Simulation summary

Q: What does r2SCAN meta-GGA give for the Mössbauer signal from 119Sn nuclei in SnCaRa (space group No. 62)?
A: The isomer shift against CaSnO3 or SnO2 (Sn) is 1.82 mm/s, the quadrupole splitting (Sn) is -0.24 mm/s, the field gradient Vzz (Sn) is 2.77 ×10²¹ V/m² and the field gradient's asymmetry (Sn) is 0.39.

Q: What does r2SCAN meta-GGA give for the Mössbauer signal from 119Sn nuclei in Sn2Co3La (space group No. 194)?
A: The isomer shift against CaSnO3 or SnO2 (Sn) is 1.76 mm/s, the quadrupole splitting (Sn) is 0.41 mm/s, the field gradient Vzz (Sn) is -4.93 ×10²¹ V/m² and the field gradient's asymmetry (Sn) is 0.00.

Q: What does r2SCAN+rVV10 give for the Mössbauer signal from 119Sn nuclei in SnBaP2Se8 (space group No. 147)?
A: The isomer shift against CaSnO3 or SnO2 (Sn) is 1.75 mm/s, the quadrupole splitting (Sn) is 0.04 mm/s, the field gradient Vzz (Sn) is -0.52 ×10²¹ V/m² and the field gradient's asymmetry (Sn) is 0.00.

Q: What does r2SCAN meta-GGA give for the Mössbauer signal from 119Sn nuclei in Sn2Mn6ScGe4 (space group No. 191)?
A: The isomer shift against CaSnO3 or SnO2 (Sn) is 1.87 mm/s, the quadrupole splitting (Sn) is 1.94 mm/s, the field gradient Vzz (Sn) is -23.4 ×10²¹ V/m² and the field gradient's asymmetry (Sn) is 0.00.

Task: estimate the r2SCAN meta-GGA result for the 119Sn Mössbauer spectrum of CaSnVF6 (space group P-31c).
Answer: isomer shift against CaSnO3 or SnO2 (Sn) 4.58 mm/s, quadrupole splitting (Sn) -0.03 mm/s, field gradient Vzz (Sn) 0.37 ×10²¹ V/m² and field gradient's asymmetry (Sn) 0.00

Task: estimate the r2SCAN meta-GGA result for the Mössbauer signal from 119Sn nuclei in SnBaGe (space group No. 156).
Answer: isomer shift against CaSnO3 or SnO2 (Sn) 2.15 mm/s, quadrupole splitting (Sn) 1.05 mm/s, field gradient Vzz (Sn) -12.7 ×10²¹ V/m² and field gradient's asymmetry (Sn) 0.00

Q: What does r2SCAN meta-GGA give for the Mössbauer signal from 119Sn nuclei in SnHgCu2TeS3 (space group No. 8)?
A: The isomer shift against CaSnO3 or SnO2 (Sn) is 1.81 mm/s, the quadrupole splitting (Sn) is 0.26 mm/s, the field gradient Vzz (Sn) is -3.00 ×10²¹ V/m² and the field gradient's asymmetry (Sn) is 0.46.

Task: estimate the r2SCAN meta-GGA result for the Mössbauer signal from 119Sn nuclei in SnPt6Ba2P (space group No. 12).
Answer: isomer shift against CaSnO3 or SnO2 (Sn) 1.42 mm/s, quadrupole splitting (Sn) 1.12 mm/s, field gradient Vzz (Sn) -13.5 ×10²¹ V/m² and field gradient's asymmetry (Sn) 0.05

Task: estimate the r2SCAN meta-GGA result for the 119Sn Mössbauer spectrum of CuAgSn (space group Immm).
Answer: isomer shift against CaSnO3 or SnO2 (Sn) 2.32 mm/s, quadrupole splitting (Sn) 0.44 mm/s, field gradient Vzz (Sn) -5.09 ×10²¹ V/m² and field gradient's asymmetry (Sn) 0.48

Q: What does r2SCAN meta-GGA give for the Mössbauer signal from 119Sn nuclei in SnPt3Y4 (space group No. 25)?
A: The isomer shift against CaSnO3 or SnO2 (Sn) is 1.84 mm/s, the quadrupole splitting (Sn) is -0.30 mm/s, the field gradient Vzz (Sn) is 3.35 ×10²¹ V/m² and the field gradient's asymmetry (Sn) is 0.68.

Task: estimate the r2SCAN meta-GGA result for the 119Sn Mössbauer spectrum of Au12In3Sn (space group Pmm2).
Answer: isomer shift against CaSnO3 or SnO2 (Sn) 2.33 mm/s, quadrupole splitting (Sn) 0.39 mm/s, field gradient Vzz (Sn) -4.72 ×10²¹ V/m² and field gradient's asymmetry (Sn) 0.12

Q: What does r2SCAN meta-GGA give for the Mössbauer signal from 119Sn nuclei in SnAgSe2 (space group No. 166)?
A: The isomer shift against CaSnO3 or SnO2 (Sn) is 2.87 mm/s, the quadrupole splitting (Sn) is -0.04 mm/s, the field gradient Vzz (Sn) is 0.52 ×10²¹ V/m² and the field gradient's asymmetry (Sn) is 0.00.

Q: What does r2SCAN+rVV10 give for the 119Sn Mössbauer spectrum of LaAgSnSe3 (space group Pnma)?
A: The isomer shift against CaSnO3 or SnO2 (Sn) is 3.75 mm/s, the quadrupole splitting (Sn) is 0.52 mm/s, the field gradient Vzz (Sn) is -6.17 ×10²¹ V/m² and the field gradient's asymmetry (Sn) is 0.32.

Task: estimate the r2SCAN meta-GGA result for the Mössbauer signal from 119Sn nuclei in BiSnIn2Au4 (space group No. 69).
Answer: isomer shift against CaSnO3 or SnO2 (Sn) 2.35 mm/s, quadrupole splitting (Sn) 0.63 mm/s, field gradient Vzz (Sn) -6.95 ×10²¹ V/m² and field gradient's asymmetry (Sn) 0.74

Q: What does r2SCAN meta-GGA give for the Mössbauer signal from 119Sn nuclei in SnGaY2Ge (space group No. 59)?
A: The isomer shift against CaSnO3 or SnO2 (Sn) is 1.99 mm/s, the quadrupole splitting (Sn) is 1.82 mm/s, the field gradient Vzz (Sn) is -20.1 ×10²¹ V/m² and the field gradient's asymmetry (Sn) is 0.74.

Q: What does r2SCAN+rVV10 give for the Mössbauer signal from 119Sn nuclei in Sn2Tl2Se3 (space group No. 12)?
A: The isomer shift against CaSnO3 or SnO2 (Sn) is 3.33 mm/s, the quadrupole splitting (Sn) is 1.17 mm/s, the field gradient Vzz (Sn) is -14.1 ×10²¹ V/m² and the field gradient's asymmetry (Sn) is 0.01.

Q: What does r2SCAN meta-GGA give for the 119Sn Mössbauer spectrum of Y3Pt3InSn2 (space group Amm2)?
A: The isomer shift against CaSnO3 or SnO2 (Sn) is 1.66 mm/s, the quadrupole splitting (Sn) is 0.57 mm/s, the field gradient Vzz (Sn) is -6.89 ×10²¹ V/m² and the field gradient's asymmetry (Sn) is 0.10.

Task: estimate the r2SCAN+rVV10 result for the Mössbauer signal from 119Sn nuclei in SnMnK2I6 (space group No. 148).
Answer: isomer shift against CaSnO3 or SnO2 (Sn) 3.99 mm/s, quadrupole splitting (Sn) -0.10 mm/s, field gradient Vzz (Sn) 1.19 ×10²¹ V/m² and field gradient's asymmetry (Sn) 0.17

Task: estimate the r2SCAN meta-GGA result for the Mössbauer signal from 119Sn nuclei in SnGeO4 (space group No. 65).
Answer: isomer shift against CaSnO3 or SnO2 (Sn) 0.03 mm/s, quadrupole splitting (Sn) 0.25 mm/s, field gradient Vzz (Sn) -2.90 ×10²¹ V/m² and field gradient's asymmetry (Sn) 0.50

Task: estimate the r2SCAN meta-GGA result for the Mössbauer signal from 119Sn nuclei in SnLa2Ca (space group No. 123).
Answer: isomer shift against CaSnO3 or SnO2 (Sn) 1.76 mm/s, quadrupole splitting (Sn) 0.17 mm/s, field gradient Vzz (Sn) -2.09 ×10²¹ V/m² and field gradient's asymmetry (Sn) 0.00

Task: estimate the r2SCAN meta-GGA result for the Mössbauer signal from 119Sn nuclei in V4SnS8 (space group No. 216).
Answer: isomer shift against CaSnO3 or SnO2 (Sn) 1.58 mm/s, quadrupole splitting (Sn) -0.01 mm/s, field gradient Vzz (Sn) 0.073 ×10²¹ V/m² and field gradient's asymmetry (Sn) 0.00

Task: estimate the r2SCAN meta-GGA result for the Mössbauer signal from 119Sn nuclei in SnBa2F8 (space group No. 12).
Answer: isomer shift against CaSnO3 or SnO2 (Sn) -0.29 mm/s, quadrupole splitting (Sn) 0.63 mm/s, field gradient Vzz (Sn) -7.37 ×10²¹ V/m² and field gradient's asymmetry (Sn) 0.44

Q: What does r2SCAN meta-GGA give for the Mössbauer signal from 119Sn nuclei in SnAuAg6 (space group No. 25)?
A: The isomer shift against CaSnO3 or SnO2 (Sn) is 2.05 mm/s and the quadrupole splitting (Sn) is -0.04 mm/s.

Q: What does r2SCAN meta-GGA give for the Mössbauer signal from 119Sn nuclei in Sn3Ag3Ca (space group No. 148)?
A: The isomer shift against CaSnO3 or SnO2 (Sn) is 2.27 mm/s, the quadrupole splitting (Sn) is -0.92 mm/s, the field gradient Vzz (Sn) is 10.0 ×10²¹ V/m² and the field gradient's asymmetry (Sn) is 0.80.